According to derived from HSE06, and from the study of doping limits (r²SCAN+rVV10, against HSE06's band edges), Li3MgZnAl7Sb4Te8 (P1) has a span between the two doping limits of 0.62 eV.
According to derived from HSE06, and from the study of doping limits (r²SCAN, against HSE06's band edges), orthorhombic kappa-Ga2O3 has a span between the two doping limits of 3.14 eV.
According to derived from HSE06, and from the study of doping limits (r²SCAN+rVV10, against HSE06's band edges), Li4P2Se6 (C2/m) has a span between the two doping limits of 0.95 eV.
At the derived from HSE06, and from the study of doping limits (r²SCAN+rVV10, against HSE06's band edges) level, Sn3O4 (Pbcn) shows a span between the two doping limits of 2.46 eV.
According to derived from HSE06, and from the study of doping limits (r²SCAN, against HSE06's band edges), BaHgS2 (Pmc2_1) has a span between the two doping limits of 1.54 eV.
At the derived from HSE06, and from the study of doping limits (r²SCAN, against HSE06's band edges) level, Al3BC3 (P-3c1) shows a span between the two doping limits of 2.67 eV.
At the derived from HSE06, and from the study of doping limits (r²SCAN, against HSE06's band edges) level, LaAg4Sc3S8 (P3m1) shows a span between the two doping limits of 0.41 eV.
According to derived from HSE06, and from the study of doping limits (r²SCAN, against HSE06's band edges), La3CuSnS7 (P6_3) has a span between the two doping limits of 1.87 eV.
According to derived from HSE06, and from the study of doping limits (r²SCAN, against HSE06's band edges), MgSi2B12 (Pbam) has a span between the two doping limits of 0.62 eV.
According to derived from HSE06, and from the study of doping limits (r²SCAN+rVV10, against HSE06's band edges), HgAlPSe (Pca2_1) has a span between the two doping limits of 0.54 eV.
At the derived from HSE06, and from the study of doping limits (r²SCAN, against HSE06's band edges) level, Ag2MgGeO4 (I-4) shows a span between the two doping limits of 1.42 eV.
According to derived from HSE06, and from the study of doping limits (r²SCAN, against HSE06's band edges), Mg4InGa7Te16 (P-4) has a span between the two doping limits of 0.51 eV.